Simulation summary

## marcasite FeS2 (Pnnm), -1.5% uniaxial strain parallel to [001]
PBEsol results
longest distance from Fe to its first shell of neighbours: 2.202 Å
mean transverse strain: 0.368 %